DFT results

Crystal	System	Theory	Remark	Ground-state Bader charge of C [e]	Bader atomic charge q(C) in the core-hole final state, hole charge counted [e]	Peak-to-peak variation of the initial-state carbon 1s shift among like atoms [eV]
trimethylsilylated α-cristobalite SiO2(101) (2.4 OSiMe3/nm², 2.4 OH/nm²)	surface C atom (bonded to 3 H and Si; level with the surface's top heavy atom; one of 4 alike)	r2SCAN on r2SCAN+rVV10 geometries	one of several forms of this termination	-0.75	-1.42	0.10